First-principles data

crystal & theory & result \\
\hline
Cd knocked out of GaP at +1.5% strain & PBEsol Born-Oppenheimer dynamics & displacement threshold 6.58 eV \\
Tl displaced from its lattice site in AlAs & PBEsol Born-Oppenheimer dynamics & displacement threshold 8.49 eV \\
aluminum ejected from its lattice site in GaAs under an applied strain of +2.2% & PBEsol Born-Oppenheimer dynamics & displacement threshold 7.08 eV \\
In knocked out of GaAs at −2% strain & VASP (LDA) & displacement threshold 12.1 eV; energy of the Frenkel pair 4.70 eV; barrier against return 0.477 eV; pair's relaxation volume -8.56 Å³ \\